Computed values

- AgCuZn3 (P3m1), (11-20) surface, 8.5 Å film: PBE surface energy 0.81 J/m2